First-principles data

According to DFT-PBE, antiperovskite Ca3SnO (biaxially strained by -1.5% in the (001) plane) has a frequency of the lowest Γ-point optical mode (negative values denote imaginary frequencies) of 105.2 cm⁻¹.
At the MACE-MPA-0 (machine-learned potential) level, CrCoSeTe [P3m1] shows a frequency of the lowest Γ-point optical mode (negative values denote imaginary frequencies) of 103.5 cm⁻¹.
According to PET-OMat-S+D3(BJ) (machine-learned potential), Na2HCl [R-3m] (biaxially strained by -0.5% in the (10-10) plane) has a frequency of the lowest Γ-point optical mode (negative values denote imaginary frequencies) of 139.1 cm⁻¹.
At the MACE-MPA-0 (machine-learned potential) level, TlInS2-II [R-3m] shows a frequency of the lowest Γ-point optical mode (negative values denote imaginary frequencies) of 28.65 cm⁻¹.
At the PET-OMat-S (machine-learned potential) level, B2 CoSi ((111) in-plane biaxial strain of +3.6%, no out-of-plane cell relaxation) shows a frequency of the lowest Γ-point optical mode (negative values denote imaginary frequencies) of 185.1 cm⁻¹.
At the DFT (r2SCAN) level, Tl3AsSe2S [Cm] (uniaxial strain ∥ [001]: +1.6%) shows a frequency of the lowest Γ-point optical mode (negative values denote imaginary frequencies) of 18.38 cm⁻¹.
According to EAM (force field), WTaAl10 [P312] has a frequency of the lowest Γ-point optical mode (negative values denote imaginary frequencies) of 36.03 cm⁻¹.
According to DFT-PBEsol, Ti2PdZn [P4/mmm] has a frequency of the lowest Γ-point optical mode (negative values denote imaginary frequencies) of 117.3 cm⁻¹.
At the PET-OMat-S (machine-learned potential) level, CdGeNSb [P3m1] shows a frequency of the lowest Γ-point optical mode (negative values denote imaginary frequencies) of 56.16 cm⁻¹.
At the SevenNet-l3i5 (machine-learned potential) level, Tl2CO [P3m1] shows a frequency of the lowest Γ-point optical mode (negative values denote imaginary frequencies) of 45.02 cm⁻¹.
At the DFT-PBE level, ordered Ba0.25Sr0.75F2 [Pm-3m] shows a frequency of the lowest Γ-point optical mode (negative values denote imaginary frequencies) of 102.9 cm⁻¹, a relative permittivity ε_r (electronic contribution, averaged over directions) of 2.251, a mean long-wavelength refractive index of 1.500 and an optical anisotropy Δn (n_e − n_o) of 0.000.
According to SevenNet-0 (machine-learned potential), ThAu2 [P6/mmm] (at 4.5 GPa) has a frequency of the lowest Γ-point optical mode (negative values denote imaginary frequencies) of 44.58 cm⁻¹.
At the DFT-PBE level, TlGaPAs [Pmm2] shows a frequency of the lowest Γ-point optical mode (negative values denote imaginary frequencies) of 50.27 cm⁻¹.
At the MACE-MPA-0 (machine-learned potential) level, MgSb2O6 [Cmmm] shows a frequency of the lowest Γ-point optical mode (negative values denote imaginary frequencies) of 104.6 cm⁻¹.
According to PET-OMat-S (machine-learned potential), LaBiS3 [P3m1] (with the lattice vectors of LaYS3) has a frequency of the lowest Γ-point optical mode (negative values denote imaginary frequencies) of 56.58 cm⁻¹.
At the PET-OMat-S (machine-learned potential) level, HfWMo2N4 [P2/m] shows a frequency of the lowest Γ-point optical mode (negative values denote imaginary frequencies) of -126.6 cm⁻¹.